Simulation summary

Within DFT (r2SCAN), the (120) surface of Zn5Al7 [Pmm2] is found to have a specific surface energy of 0.8 J/m².
spiroffite-type Co2Te3O8 was studied in hybrid DFT (HSE06), where its computed bandgap equals 3.7 eV.
ScCu2 [I4/mmm] was studied in DFT-PBEsol, where its average surface energy of the equilibrium crystal shape equals 1.648 J/m², its percentage area of the main crystallographic form in the equilibrium habit equals 30 %, its flatness of the Wulff polyhedron equals 1, its elongation of the Wulff polyhedron equals 1.14, its Wadell sphericity of the Wulff polyhedron equals 0.94 and its energy of formation for a particle 5 nanometres in size equals -0.063 eV atom⁻¹.
The (103) surface of Ho3SnSe2 [Immm] was studied in r²SCAN+rVV10, where its specific surface energy equals 0.8 J/m².
LaCuOSe [P4/nmm] was studied in an optimally tuned hybrid (PBE-based, with a spin-orbit correction), where its computed Eg^dir − Eg (optimally tuned hybrid) equals 0.00 eV.
Within hybrid DFT (HSE06), orthorhombic Ba2SiO4 [Pnma] is found to have a computed smallest valence-to-conduction band separation at the same k-point of 6.42 eV, a crystal density of 5.43 g cm⁻³ and a formation energy ΔEcp relative to the most competing phases of -67 meV atom⁻¹. As measured, Ba2SiO4 (Pnma) has a density of 5.48 g/cm³ (Eu2+-activated phosphor).
Within DFT (r2SCAN), Hf3GaN [Cmcm] is found to have a crystal density of 12.60 g cm⁻³, a formation energy ΔEcp relative to the most competing phases of -46 meV atom⁻¹, an atomization energy per atom of 6.47 eV atom⁻¹ and a D(EF) of 0.47 per eV per atom.
Within r²SCAN+rVV10, the Rb2KGdI6 (130) surface [C2] is found to have a specific surface energy of 0.2 J/m².
Hf2CoCuGe2 [Pmc21] was studied in DFT (r2SCAN), where its crystal density equals 11.20 g cm⁻³, its formation energy ΔEcp relative to the most competing phases equals 15 meV atom⁻¹, its atomization energy per atom equals 5.43 eV atom⁻¹ and its D(EF) equals 0.23 per eV per atom.
Within r²SCAN+rVV10, CrHf3S8 [R-3m] (remark: the magnetic order is undecided) is found to have a magnetic moment per atom of 0.0 μ_B/atom.
Sc6Se2S [P21/c] was studied in DFT (r2SCAN), where its formation energy equals -1.2 eV atom⁻¹.
Within DFT (r2SCAN), the (121) surface of Nd3Cu4Ge4 [Immm] is found to have a WF of 3.8 eV.
A neutral Te vacancy in Ag3SbTe4 [I-42m] was studied in r²SCAN+rVV10, where its M_tot(with vacancy) − M_tot(pristine) equals 0.00 Bohr magnetons.
Within r²SCANh, Pb16Ti15GeO48 [I4/mmm] is found to have a volume of 12 Å³ per atom.
Ca8La8Mn7Fe8ZrO48 [P1] was studied in hybrid DFT (HSE06), where its computed bandgap equals 2.6 eV.
Within DFT (r2SCAN), MnSb3 [Im-3] is found to have a magnetic moment per atom of 0.5 μ_B/atom.